r2SCAN-L run on ZrPtGe in F-43m, -4.5% biaxial strain in the (001) plane finished: strain energy = 47.73 meV atom⁻¹, average in-plane stress (tensile positive) = -8.804 GPa
HSE06 hybrid DFT run on Sc2AgAl in Cmcm, on the lattice of Sc2AgZn finished: calculated energy gap = 0.0 eV
DFT-LDA run on Ba1 Mg1 Se2 in R3m finished: mean atomic volume = 26 Å^3/atom
WC run on Hf1 Ir2 Y1 in P4/mmm finished: calculated energy gap = 0.0 eV
DFT-LDA run on C1 Ga1 Ti3 in Cmcm, under uniaxial strain of -2.4% in the [001] direction finished: calculated energy gap = 0.0 eV
HSE06 hybrid DFT run on Al1 La1 Se2 in Pmn21 finished: mean atomic volume = 24 Å^3/atom
r2SCAN+rVV10 run on Pb3 Se4 Sn2 Te1 in R3m finished: enthalpy of formation = -0.5 eV atom⁻¹
r2SCAN meta-GGA run on Mg1 S3 Zn2 in P-4m2 finished: ρ_calc = 3.382 g/cm³, average nearest-neighbour interatomic distance = 2.366 Å, lattice parameter a = 3.867 Å, cell parameter along the c axis = 16.50 Å, average S-site bond length (4 nearest neighbors) = 2.373 Å